First-principles data

AlB2-type MgB2 [P6/mmm] by r2SCAN meta-GGA => density of states within about 0.4 eV of the Fermi level 0.218 states/eV per atom